Relaxed structures from a DFT study of interstitial C near the interface of nitrided SiO2 on 4H-SiC(11-20)

They can include metastable forms and reference structures, such as a clean host or a free molecule. Learned potentials proposed many of the starting structures, and made any amorphous part.

A periodic cell (C69H4N12O60Si107, charge +1, net moment 1 μB), relaxed in r2SCAN:
252
Lattice="10.6618 0 0 0 10.0772 0 0.2082 1.0451 27.3764" pbc="T T T"
Si 2.632 0.157 0.595
C 2.722 2.121 0.564
Si 0.945 2.873 0.645
Si 8.015 0.398 0.732
Si 9.947 5.382 0.703
Si 6.193 7.813 0.712
C 6.302 9.687 0.704
Si 6.269 2.85 0.786
Si 4.586 5.281 0.777
Si 0.936 7.831 0.783
N 7.854 2.148 0.914
N 0.871 4.637 0.858
N 6.211 4.603 0.899
N 4.62 7.033 0.909
N 10.008 7.132 0.908
N 1.003 9.595 0.854
C 0.041 2.123 2.142
C 8.932 4.664 2.137
C 3.617 9.654 2.129
Si 0.075 0.234 2.174
Si 5.374 0.261 2.201
C 5.347 2.143 2.248
Si 3.581 2.74 2.205
Si 8.911 2.774 2.183
C 3.581 4.637 2.221
Si 1.818 5.268 2.208
Si 7.161 5.282 2.201
C 1.873 7.148 2.232
C 7.202 7.169 2.154
Si 3.644 7.748 2.211
Si 8.977 7.798 2.186
C 8.961 9.698 2.162
Si 2.719 0.216 3.712
Si 8.068 0.247 3.738
C 2.694 2.116 3.732
Si 0.917 2.75 3.728
Si 9.819 5.282 3.735
Si 6.297 7.798 3.735
C 0.938 9.684 3.745
C 6.285 9.69 3.732
C 8.062 2.149 3.757
Si 6.269 2.766 3.767
C 0.934 4.643 3.755
C 6.283 4.66 3.764
Si 4.492 5.273 3.764
C 4.516 7.173 3.77
C 9.828 7.183 3.756
Si 0.956 7.792 3.761
Si 0.061 0.24 5.286
Si 5.394 0.24 5.275
C 0.05 2.133 5.282
C 5.381 2.135 5.294
Si 3.597 2.752 5.279
Si 8.936 2.763 5.295
C 3.604 4.641 5.295
C 8.938 4.651 5.282
Si 1.824 5.274 5.29
Si 7.161 5.285 5.294
C 1.841 7.17 5.296
C 7.174 7.178 5.28
Si 3.62 7.797 5.294
Si 8.949 7.802 5.291
C 3.613 9.686 5.269
C 8.944 9.69 5.283
C 2.716 2.135 6.826
C 8.048 2.14 6.835
Si 0.937 2.76 6.823
Si 6.267 2.764 6.829
C 0.942 4.648 6.831
C 6.275 4.653 6.833
Si 4.493 5.28 6.831
Si 9.827 5.284 6.824
C 4.504 7.175 6.835
C 9.835 7.176 6.828
Si 0.952 7.8 6.828
Si 6.281 7.803 6.818
C 0.947 9.688 6.832
C 6.277 9.69 6.818
Si 2.723 10.319 6.818
Si 8.056 10.323 6.823
C 5.381 2.142 8.362
C 10.714 2.137 8.365
Si 3.602 2.764 8.371
Si 8.934 2.763 8.375
C 3.608 4.652 8.369
C 8.94 4.651 8.366
Si 1.828 5.283 8.367
Si 7.162 5.287 8.367
C 1.84 7.177 8.362
C 7.171 7.179 8.353
Si 3.617 7.804 8.371
Si 8.949 7.803 8.363
C 3.61 9.693 8.365
C 8.945 9.691 8.364
Si 5.389 10.325 8.355
Si 10.722 10.322 8.376
C 2.713 2.142 9.919
C 8.044 2.142 9.917
Si 0.932 2.76 9.91
Si 6.265 2.77 9.899
C 0.941 4.649 9.904
C 6.275 4.658 9.905
Si 4.498 5.288 9.905
Si 9.823 5.281 9.908
C 4.512 7.184 9.911
C 9.841 7.176 9.896
Si 0.959 7.801 9.9
Si 6.29 7.808 9.892
C 0.949 9.69 9.927
C 6.28 9.695 9.886
Si 2.726 10.323 9.916
Si 8.059 10.325 9.906
C 10.707 2.138 11.446
C 5.383 2.157 11.43
C 3.621 4.665 11.443
Si 1.834 5.277 11.437
Si 7.152 5.295 11.446
C 1.853 7.183 11.423
C 7.181 7.19 11.422
Si 8.969 7.808 11.433
C 8.944 9.7 11.446
Si 5.401 10.332 11.42
Si 3.593 2.774 11.464
Si 8.921 2.755 11.47
C 8.926 4.649 11.454
Si 3.634 7.808 11.457
C 3.614 9.704 11.462
Si 10.722 10.318 11.48
C 8.02 2.136 13.046
C 2.669 2.155 13.046
Si 0.893 2.735 13.014
Si 6.252 2.782 12.988
C 0.934 4.637 12.983
C 6.269 4.672 13.025
Si 4.484 5.3 13.005
Si 9.846 5.293 12.966
C 4.557 7.182 13.022
C 9.893 7.18 12.965
Si 1.001 7.799 12.982
Si 6.322 7.809 12.981
C 6.295 9.703 12.957
Si 2.711 10.348 13.014
Si 8.07 10.309 13.014
C 0.955 9.688 13.081
N 10.574 2.022 14.323
N 5.227 2.154 14.267
N 3.496 4.637 14.321
N 2.02 7.118 14.25
N 7.327 7.152 14.281
N 9.012 9.59 14.349
Si 1.887 5.382 14.418
Si 8.94 7.829 14.444
Si 5.356 10.468 14.38
Si 8.991 2.777 14.542
Si 3.645 2.884 14.477
Si 7.242 5.394 14.473
Si 3.597 7.834 14.488
C 3.657 9.699 14.493
C 8.999 4.68 14.555
Si 10.596 10.349 14.552
H 3.147 10.054 15.398
O 6.376 10.136 15.581
O 0.924 5.163 15.738
H 8.415 2.279 15.811
O 6.462 4.96 15.821
O 9.646 7.12 15.758
Si 9.985 5.509 15.919
O 4.202 7.336 15.914
O 3.143 2.534 16.006
O 0.433 9.938 16.072
O 4.159 4.694 17.145
Si 5.741 5.068 17.244
Si 6.445 10.037 17.161
Si 3.355 3.322 17.422
O 9.561 5.059 17.422
Si 4.659 7.628 17.432
O 5.188 9.142 17.63
O 7.826 9.351 17.587
Si 0.544 10.052 17.691
O 6.47 1.431 17.779
O 5.832 6.578 17.802
O 0.331 1.512 18.122
O 1.933 3.583 18.12
O 2.029 9.615 18.174
O 6.422 4.019 18.26
O 4.252 2.494 18.5
O 3.421 7.444 18.461
O 10.144 9.178 18.58
Si 5.859 2.576 18.712
Si 0.958 2.676 19.034
Si 9.896 5.05 18.995
Si 8.579 9.308 19.008
O 0.456 6.108 19.293
Si 2.791 8.693 19.265
O 10.386 3.603 19.514
O 7.968 8.043 19.806
O 8.65 5.51 19.924
O 8.295 10.604 19.947
O 3.978 9.444 20.047
O 6.329 2.342 20.225
O 1.808 2.113 20.289
O 1.718 8.184 20.377
Si 0.687 6.995 20.616
Si 8.453 6.873 20.791
Si 7.229 1.217 20.962
O 9.937 7.379 21.292
Si 4.579 9.831 21.494
O 6.167 10.174 21.479
Si 2.323 1.804 21.777
O 3.756 1.08 21.909
O 7.486 6.641 22.046
O 8.079 1.967 22.122
C 1.402 5.903 22.051
O 2.563 5.936 22.334
O 1.175 0.897 22.48
O 4.308 8.601 22.511
O 2.517 3.161 22.656
O 9.689 4.118 22.653
O 7.01 4.228 22.932
Si 8.316 3.272 23.047
Si 10.813 5.071 23.334
Si 6.842 5.804 23.295
O 5.311 6.315 23.54
Si 4.937 7.89 23.821
O 10.197 6.357 24.042
O 6.388 8.545 24.044
Si 1.012 10.768 24.078
Si 2.295 3.316 24.257
O 1.127 4.42 24.424
O 10.117 10.713 24.429
O 1.864 9.492 24.536
O 8.593 2.797 24.575
O 7.692 5.981 24.672
O 1.689 1.948 24.849
O 8.873 8.271 25.048
O 7.546 10.54 25.016
O 3.603 3.709 25.093
O 4.006 8.208 25.119
Si 8.89 1.334 25.2
Si 9.074 6.676 25.157
Si 7.414 8.95 25.196
Si 2.843 9.136 25.778
Si 4.048 3.981 26.625
O 9.506 6.125 26.61
O 6.894 8.401 26.616
O 3.383 10.465 26.609
O 9.172 1.314 26.783
O 5.601 3.466 26.832
H 0.4 3.597 26.797
O 4.113 5.61 26.842
O 1.898 8.334 26.819
H 5.971 11.08 27.19

A periodic cell (C69H4N12O60Si107, charge +1, net moment 1 μB), relaxed in r2SCAN:
252
Lattice="10.6618 0 0 0 10.0772 0 0.2082 1.0451 27.3764" pbc="T T T"
Si 2.632 0.172 0.605
C 2.721 2.132 0.556
Si 0.945 2.884 0.642
Si 8.012 0.406 0.734
Si 9.951 5.392 0.704
Si 6.189 7.823 0.715
C 6.3 9.695 0.7
Si 6.266 2.857 0.783
N 0.874 4.647 0.85
Si 4.584 5.289 0.776
Si 0.932 7.844 0.78
N 1.001 9.607 0.847
N 7.854 2.156 0.902
N 6.21 4.611 0.889
N 4.617 7.042 0.899
N 10.005 7.142 0.899
C 0.039 2.13 2.131
C 8.93 4.67 2.126
C 7.2 7.175 2.147
C 3.616 9.661 2.126
Si 0.073 0.241 2.174
Si 5.373 0.267 2.203
C 5.345 2.15 2.241
Si 3.581 2.748 2.205
Si 8.909 2.78 2.179
C 3.58 4.644 2.215
Si 1.818 5.275 2.207
Si 7.159 5.288 2.198
C 1.871 7.156 2.221
Si 3.642 7.755 2.21
Si 8.974 7.804 2.185
C 8.959 9.704 2.156
Si 2.716 0.221 3.713
Si 8.066 0.251 3.738
C 2.692 2.12 3.724
C 8.061 2.154 3.748
Si 0.916 2.755 3.725
C 0.932 4.647 3.747
Si 9.819 5.286 3.732
C 9.826 7.187 3.749
Si 6.294 7.802 3.735
C 0.935 9.689 3.739
C 6.283 9.694 3.727
Si 6.269 2.77 3.764
C 6.282 4.663 3.756
Si 4.492 5.277 3.763
C 4.514 7.177 3.764
Si 0.953 7.796 3.759
Si 0.057 0.242 5.284
Si 5.391 0.241 5.274
C 0.047 2.135 5.275
C 5.379 2.137 5.287
Si 3.598 2.753 5.277
Si 8.936 2.763 5.291
C 3.601 4.643 5.289
C 8.935 4.653 5.274
Si 1.824 5.275 5.287
Si 7.161 5.285 5.291
C 1.838 7.172 5.288
C 7.171 7.18 5.275
Si 3.616 7.798 5.292
Si 8.946 7.803 5.288
C 3.611 9.687 5.264
C 8.942 9.691 5.277
C 2.714 2.134 6.82
C 8.046 2.139 6.828
Si 0.938 2.758 6.818
Si 6.268 2.763 6.824
C 0.939 4.647 6.824
C 6.271 4.651 6.826
Si 4.494 5.278 6.827
Si 9.827 5.282 6.819
C 4.501 7.175 6.828
C 9.833 7.176 6.822
Si 0.947 7.798 6.824
Si 6.277 7.801 6.814
C 0.945 9.687 6.826
C 6.275 9.689 6.812
Si 2.72 10.318 6.815
Si 8.052 10.322 6.819
C 7.168 7.176 8.348
Si 5.385 10.321 8.35
C 5.379 2.138 8.356
C 10.712 2.134 8.358
Si 3.603 2.76 8.364
Si 8.935 2.759 8.367
C 3.604 4.648 8.362
C 8.936 4.647 8.358
Si 1.828 5.278 8.36
Si 7.162 5.283 8.36
C 1.837 7.173 8.355
Si 3.612 7.8 8.365
Si 8.944 7.798 8.356
C 3.608 9.689 8.359
C 8.942 9.687 8.358
Si 10.718 10.317 8.37
C 2.711 2.135 9.912
C 8.042 2.135 9.91
Si 0.931 2.753 9.902
Si 6.265 2.763 9.891
C 0.937 4.642 9.897
C 6.271 4.652 9.898
Si 4.497 5.281 9.896
Si 9.822 5.274 9.898
C 4.508 7.178 9.905
C 9.838 7.17 9.89
Si 0.954 7.794 9.891
Si 6.285 7.801 9.884
C 0.946 9.684 9.921
C 6.277 9.688 9.881
Si 2.722 10.316 9.907
Si 8.054 10.318 9.898
C 5.381 2.147 11.424
C 10.703 2.128 11.441
C 8.922 4.639 11.445
C 3.618 4.656 11.436
Si 1.832 5.266 11.427
Si 7.15 5.285 11.435
C 1.848 7.173 11.417
C 7.176 7.182 11.416
Si 3.629 7.798 11.448
Si 8.964 7.798 11.424
C 8.94 9.69 11.441
Si 5.397 10.323 11.411
Si 8.919 2.745 11.459
Si 3.592 2.764 11.453
C 3.61 9.695 11.456
Si 10.717 10.308 11.471
C 2.665 2.142 13.039
C 8.018 2.123 13.04
Si 0.89 2.72 13.007
Si 6.25 2.769 12.979
C 0.93 4.624 12.977
C 6.264 4.659 13.017
Si 4.48 5.288 12.995
Si 9.843 5.281 12.952
C 4.552 7.171 13.019
C 9.888 7.168 12.96
Si 0.996 7.786 12.972
Si 6.318 7.796 12.973
C 6.292 9.691 12.954
Si 2.706 10.335 13.003
Si 8.068 10.296 13.005
C 0.951 9.674 13.076
N 2.012 7.104 14.246
N 10.574 2.003 14.326
N 5.225 2.14 14.263
N 3.493 4.624 14.318
N 7.321 7.138 14.278
N 9.006 9.577 14.349
Si 1.883 5.367 14.408
Si 8.934 7.814 14.434
Si 5.347 10.454 14.37
Si 8.988 2.76 14.533
Si 3.642 2.87 14.463
C 8.994 4.663 14.543
Si 7.238 5.379 14.459
Si 3.588 7.82 14.478
C 3.65 9.685 14.485
Si 10.593 10.328 14.545
H 3.138 10.044 15.388
O 6.346 10.108 15.588
O 0.919 5.15 15.734
H 8.412 2.27 15.806
O 6.459 4.935 15.811
O 9.636 7.104 15.756
Si 9.979 5.493 15.896
O 4.18 7.325 15.919
O 3.14 2.517 15.997
O 0.431 9.892 16.074
O 4.15 4.681 17.145
Si 5.736 5.045 17.227
Si 6.415 10.01 17.163
Si 3.341 3.309 17.407
O 9.548 5.037 17.406
Si 4.65 7.596 17.43
O 7.8 9.325 17.591
O 5.165 9.112 17.656
Si 0.53 9.984 17.689
O 6.445 1.398 17.794
O 5.835 6.555 17.79
O 0.343 1.446 18.122
O 1.908 3.56 18.098
O 6.412 3.995 18.25
O 1.982 9.504 18.233
O 4.23 2.485 18.5
O 3.43 7.374 18.483
O 10.119 9.125 18.592
Si 5.837 2.558 18.706
Si 0.949 2.635 19.007
Si 9.86 4.979 18.971
Si 8.553 9.282 19.004
O 0.448 6.006 19.316
Si 2.781 8.595 19.3
O 10.346 3.531 19.484
O 7.955 8.013 19.812
O 8.623 5.463 19.907
O 8.281 10.577 19.951
O 3.94 9.384 20.081
O 6.312 2.329 20.224
O 1.813 2.105 20.268
O 1.743 8.022 20.449
Si 0.623 6.923 20.597
Si 8.408 6.821 20.773
Si 7.216 1.207 20.953
O 9.908 7.29 21.305
Si 4.571 9.804 21.505
O 6.157 10.161 21.478
Si 2.332 1.8 21.75
O 3.753 1.06 21.903
O 1.19 5.814 21.966
O 7.448 6.609 22.031
O 8.085 1.978 22.097
C 2.511 5.745 22.091
O 1.167 0.928 22.468
O 4.302 8.579 22.529
O 2.557 3.175 22.606
O 9.684 4.172 22.618
O 7.004 4.218 22.948
Si 8.318 3.275 23.03
Si 10.762 5.127 23.329
Si 6.832 5.796 23.31
O 5.31 6.313 23.581
Si 4.941 7.893 23.849
O 10.202 6.426 24.013
O 6.393 8.555 24.038
Si 1.019 10.807 24.071
Si 2.327 3.36 24.208
O 1.2 4.527 24.288
O 10.13 10.706 24.432
O 8.652 2.808 24.544
O 1.911 9.558 24.519
O 7.721 5.985 24.656
O 1.646 2.034 24.806
O 8.869 8.301 25.041
O 7.55 10.568 24.985
O 3.61 3.737 25.076
O 4.009 8.224 25.135
Si 8.905 1.342 25.196
Si 9.078 6.713 25.16
Si 7.409 8.981 25.195
Si 2.851 9.169 25.786
Si 4.047 3.992 26.625
O 9.536 6.141 26.587
O 6.889 8.425 26.607
O 3.387 10.497 26.605
O 9.166 1.322 26.775
O 5.601 3.477 26.82
H 0.412 3.62 26.779
O 4.112 5.621 26.834
O 1.882 8.364 26.796
H 5.965 11.091 27.19

A periodic cell (C69H4N12O60Si107, charge +2), relaxed in r2SCAN:
252
Lattice="10.6618 0 0 0 10.0772 0 0.2082 1.0451 27.3764" pbc="T T T"
Si 2.632 0.155 0.617
C 2.724 2.115 0.569
Si 0.948 2.867 0.659
Si 9.955 5.378 0.714
Si 6.19 7.804 0.728
C 6.302 9.674 0.71
Si 8.012 0.382 0.758
Si 6.277 2.838 0.798
Si 4.59 5.272 0.788
Si 0.93 7.828 0.793
N 7.863 2.135 0.909
N 0.876 4.631 0.852
N 6.217 4.593 0.896
N 4.617 7.025 0.903
N 10.003 7.126 0.905
N 1.002 9.592 0.855
C 0.044 2.113 2.142
C 8.934 4.652 2.129
C 3.619 9.644 2.131
Si 0.076 0.224 2.187
Si 5.376 0.249 2.214
Si 3.587 2.732 2.22
Si 8.915 2.761 2.189
C 3.585 4.627 2.222
Si 1.822 5.259 2.215
Si 7.164 5.27 2.208
C 1.874 7.139 2.228
C 7.203 7.157 2.154
Si 3.644 7.738 2.219
Si 8.976 7.787 2.197
C 8.963 9.686 2.171
C 5.351 2.132 2.251
Si 2.72 0.204 3.723
C 2.696 2.103 3.734
Si 0.922 2.739 3.736
Si 9.825 5.269 3.739
Si 6.297 7.785 3.743
C 0.94 9.672 3.748
C 6.287 9.677 3.736
Si 8.069 0.235 3.751
C 8.066 2.137 3.756
Si 6.274 2.754 3.774
C 0.937 4.631 3.753
C 6.287 4.647 3.763
Si 4.497 5.261 3.771
C 4.518 7.161 3.77
C 9.831 7.169 3.757
Si 0.957 7.78 3.768
Si 0.062 0.226 5.294
Si 5.396 0.226 5.282
C 0.053 2.119 5.283
C 5.384 2.12 5.295
Si 3.604 2.737 5.285
Si 8.942 2.748 5.298
C 3.607 4.627 5.295
C 8.941 4.637 5.279
Si 1.83 5.26 5.294
Si 7.167 5.27 5.297
C 1.843 7.156 5.296
C 7.177 7.163 5.281
Si 3.621 7.783 5.299
Si 8.951 7.787 5.296
C 3.616 9.671 5.271
C 8.948 9.675 5.287
C 2.72 2.119 6.826
C 8.052 2.123 6.834
Si 0.945 2.744 6.824
Si 6.275 2.748 6.829
C 0.945 4.632 6.83
C 6.277 4.636 6.831
Si 4.5 5.264 6.832
Si 9.834 5.267 6.822
C 4.507 7.159 6.834
C 9.839 7.16 6.828
Si 0.953 7.783 6.831
Si 6.283 7.786 6.82
C 0.951 9.672 6.835
C 6.281 9.673 6.819
Si 2.725 10.303 6.822
Si 8.057 10.307 6.826
C 5.385 2.123 8.36
C 10.718 2.119 8.365
Si 3.61 2.746 8.367
Si 8.942 2.745 8.37
C 3.611 4.634 8.368
C 8.943 4.633 8.361
Si 1.835 5.264 8.364
Si 7.169 5.268 8.362
C 1.844 7.159 8.364
C 7.176 7.161 8.353
Si 3.619 7.785 8.369
Si 8.951 7.784 8.361
C 3.615 9.675 8.366
C 8.949 9.672 8.366
Si 5.392 10.307 8.353
Si 10.724 10.303 8.377
C 2.717 2.121 9.915
C 8.049 2.121 9.913
Si 0.939 2.74 9.904
Si 6.272 2.749 9.89
C 0.944 4.629 9.903
C 6.278 4.638 9.901
Si 4.504 5.268 9.898
Si 9.83 5.261 9.896
C 4.516 7.164 9.91
C 9.846 7.156 9.896
Si 0.961 7.78 9.899
Si 6.292 7.787 9.886
C 0.954 9.669 9.933
C 6.284 9.674 9.886
Si 2.728 10.303 9.911
Si 8.061 10.305 9.9
C 5.387 2.134 11.425
C 10.711 2.115 11.447
Si 3.6 2.752 11.448
C 3.624 4.643 11.44
C 8.93 4.626 11.444
Si 1.84 5.255 11.429
Si 7.157 5.273 11.432
C 1.856 7.162 11.43
C 7.187 7.168 11.421
Si 3.636 7.786 11.448
Si 8.974 7.785 11.426
C 8.949 9.676 11.447
Si 5.402 10.309 11.41
Si 8.927 2.732 11.456
C 3.616 9.682 11.464
Si 10.725 10.296 11.476
Si 9.851 5.268 12.943
C 2.672 2.13 13.036
C 8.024 2.109 13.038
Si 0.899 2.713 13.004
Si 6.259 2.759 12.97
C 0.938 4.614 12.984
C 6.268 4.647 13.016
Si 4.485 5.275 12.994
C 4.562 7.157 13.018
C 9.899 7.154 12.969
Si 1.009 7.771 12.987
Si 6.326 7.782 12.97
C 6.299 9.676 12.955
Si 2.719 10.325 13.009
Si 8.071 10.282 12.999
C 0.962 9.662 13.104
N 10.577 1.999 14.331
N 5.24 2.132 14.26
N 3.5 4.609 14.328
N 2.031 7.095 14.273
N 7.323 7.126 14.286
Si 3.656 2.855 14.443
Si 1.888 5.354 14.417
Si 8.939 7.795 14.433
N 9.006 9.561 14.355
Si 5.367 10.451 14.364
Si 8.986 2.753 14.523
C 8.992 4.651 14.525
Si 7.239 5.365 14.452
Si 3.614 7.811 14.474
C 3.672 9.677 14.495
Si 10.573 10.335 14.536
H 3.16 10.036 15.397
O 6.407 10.145 15.575
O 0.911 5.136 15.742
H 8.419 2.268 15.804
O 6.474 4.918 15.817
O 9.63 7.086 15.773
Si 9.965 5.466 15.875
O 4.268 7.348 15.908
O 3.168 2.466 15.977
O 0.327 9.966 16.152
Si 6.55 10.05 17.133
O 4.165 4.644 17.153
Si 5.749 5.02 17.228
Si 3.382 3.252 17.377
O 9.48 4.953 17.361
Si 4.75 7.619 17.409
O 8.014 9.46 17.564
O 5.38 9.086 17.683
Si 0.569 10.122 17.71
O 6.545 1.406 17.828
O 5.853 6.519 17.819
O 1.931 3.469 18.039
O 2.045 9.681 18.161
O 0.199 1.471 18.341
O 6.426 3.989 18.273
O 3.478 7.511 18.422
O 4.269 2.426 18.474
Si 5.869 2.548 18.715
O 10.208 9.037 18.828
Si 9.862 5.135 18.9
O 0.258 6.405 18.971
Si 0.965 2.719 19.067
Si 8.485 9.312 19.074
Si 2.859 8.745 19.224
O 10.524 3.802 19.54
O 7.807 8.016 19.741
Si 0.224 7.759 19.824
O 8.645 5.528 19.911
O 8.302 10.575 20.043
O 3.991 9.497 20.056
O 6.313 2.321 20.246
O 1.686 8.224 20.249
O 1.837 2.191 20.32
Si 8.387 6.887 20.754
Si 7.196 1.22 21.018
O 9.882 7.556 21.07
C 2.024 5.412 21.297
Si 4.566 9.841 21.528
O 6.157 10.162 21.528
Si 2.337 1.84 21.803
O 3.754 1.093 21.945
O 1.11 5.562 21.973
O 7.518 6.653 22.065
O 8.043 1.971 22.171
O 1.161 0.962 22.485
O 4.273 8.585 22.498
O 2.559 3.21 22.67
O 9.668 4.072 22.723
O 6.984 4.254 22.94
Si 8.245 3.261 23.113
Si 6.822 5.832 23.312
Si 10.677 5.025 23.493
O 5.283 6.332 23.515
Si 4.907 7.908 23.833
O 10.145 6.406 23.988
O 6.361 8.554 24.038
Si 0.973 10.817 24.087
Si 2.33 3.346 24.28
O 1.224 4.551 24.368
O 10.071 10.764 24.395
O 1.849 9.562 24.537
O 8.537 2.822 24.636
O 7.681 6.004 24.677
O 1.604 2.036 24.839
O 8.846 8.315 25.018
O 7.504 10.565 24.999
O 3.63 3.711 25.105
O 3.961 8.225 25.102
Si 8.854 1.339 25.231
Si 9.044 6.733 25.178
Si 7.376 8.979 25.203
Si 2.816 9.167 25.79
O 9.544 6.144 26.576
O 6.882 8.4 26.61
O 3.372 10.489 26.599
Si 4.062 3.974 26.661
O 9.163 1.274 26.793
O 5.612 3.455 26.834
H 0.413 3.599 26.796
O 4.122 5.605 26.84
O 1.869 8.346 26.8
H 5.969 11.077 27.202
